Within PBEsol, trigonal Ga4N3P (No. 156) is found to have a density of states within about 0.4 eV of the Fermi level of 0.062 states/eV per atom. Within PBEsol, InGa3PBiSb2 (Cm) is found to have a density of states within about 0.4 eV of the Fermi level of 0.086 states/eV per atom. A neutral Ti vacancy (site 1 of 2) in HfZrTi2N4 (I-4m2) (32-atom cell) was studied in PBE, where its density of states within about 0.4 eV of the Fermi level equals 0.363 states/eV per atom. Within PBE, trigonal ordered Sc0.5Al0.5HfZrN (No. 156) is found to have a density of states within about 0.4 eV of the Fermi level of 0.645 states/eV per atom.